crystal	symmetry	case	theory	remark	mean density of states in a window of roughly ±0.2 eV centred on E_F [states/eV per atom]
orthorhombic PdNiGeSi(100) surface	Pmn21, no. 31	3.4 Å film	r²SCAN	-	0.503
orthorhombic Ag-In-Sn compound AgInSn(010) surface	Amm2, no. 38	6.9 Å film	PBE	doubtful	0.370
orthorhombic Ti3CN2(001) surface	Immm, no. 71	4.5 Å film	PBE	-	0.320
B2 CoAl	Pm-3m	(110) surface, 14.1 Å film	LDA	-	0.528
hexagonal molybdenum chromium nitride (Mo3CrN4)	P-6m2, no. 187	-	PBEsol	doubtful	0.534
C11b NbSi2(001) surface	-	4.1 Å film	r²SCAN	-	0.635
orthorhombic CoAuGeSi(100) surface	Pmn21, no. 31	3.6 Å film	PBE	-	0.734
orthorhombic GeSi4C	Imm2, no. 44	-	PBE	-	0.044